DFT results

[DFT (r2SCAN)] Ag8Al3Ga3 (Pm, monoclinic), Pm ordering, 42% unlike pairs: ΔE_f = 0.0 eV atom⁻¹
[DFT (PBEsol)] Ba4PbSeI2 (P2/m, monoclinic): ΔE_f = -1.5 eV atom⁻¹